| Crystal | Symmetry | System | Theory | Remark | Formation energy [eV per atom] | measured |
|---|---|---|---|---|---|---|
| tetragonal Bi2TaNb3Ge4Sb2 | I4mm | - | DFT-PBEsol | - | -0.26 | - |
| orthorhombic NiCuBC | Amm2 | - | PET-OMat-S (machine-learned potential) | - | 0.33 | - |
| monoclinic CdZn3STe3 | Pm | - | DFT-PBE | - | -0.50 | - |
| orthorhombic GaB3N2P2 | Pmm2 | - | MACE-MPA-0+D3(BJ) (machine-learned potential) | - | -0.05 | - |
| tetragonal SrHfO3 | I4/mcm | - | DFT (LDA) | doubtful: it includes the strain energy of another functional's geometry | -3.71 | SrHfO3 (Pnma): formation enthalpy = -426.26 kcal/mol (298 K) |
| trigonal Sn3GeS4Se4 | P-3m1 | - | rev-vdW-DF2 | - | -0.34 | - |
| orthorhombic chromium vanadate | Cmcm | - | DFT-PBE | - | -2.21 | - |
| trigonal HfWCN | P3m1 | - | SevenNet-l3i5 (machine-learned potential) | - | -0.70 | - |
| tetragonal ScSbO4 | I41/amd | - | DFT (LDA) | - | -2.25 | - |
| Mg2Zn2S3Se | P3m1 | - | WC | doubtful: it includes the strain energy of another functional's geometry | -1.05 | - |
| ZrPt2Se6 | P-3m1 | - | PBE+D3(BJ) | - | -0.70 | - |
| tetragonal SnSiO4 | I-4 | - | DFT-r2SCAN | doubtful: it includes the strain energy of another functional's geometry | -2.25 | - |
| La2YAlO6 | R-3 | - | DFT-PBE | - | -3.34 | - |
| HgZnSTe | P3m1 | - | DFT-PBEsol | - | -0.30 | - |
| orthorhombic bismuth niobate | Cmmm | - | DFT-PBEsol | - | -2.02 | - |
| hexagonal tin carbide | P63mc | P63mc before relaxation | DFT-PBE | - | 0.75 | - |
| SrCaZr2O6 | P4/mmm | - | RPBE | doubtful: it includes the strain energy of another functional's geometry | -3.04 | - |
| trigonal Hf2ZrC2N | P3m1 | - | DFT-PBE | - | -1.30 | - |
| rhombohedral ZnIn5 | R32 | - | DFT-r2SCAN | - | 0.09 | - |
| monoclinic Ge4Sb2BrI | Cm | - | RPBE | doubtful: it includes the strain energy of another functional's geometry | 0.09 | - |
| rhombohedral Mn3SnP | R-3m | - | DFT-PBE | - | 0.03 | - |
| Ge3SSe2 | P-3m1 | - | DFT-PBEsol | - | -0.25 | - |
| orthorhombic Ti2Sn3O10 | Cmmm | - | MACE-MPA-0 (machine-learned potential) | - | -2.34 | - |
| W3Cr3B | Fd-3m | - | DFT-PBE | - | 0.00 | - |